{"formula": "gaseous SnBrI3⁻", "case": "doublet, anion of: bromotriiodotin", "xc": "ωB97X-D3(BJ)", "lowest Hirshfeld spin population on a single I atom": 0.21, "max. Hirshfeld spin on any one I atom": 0.25}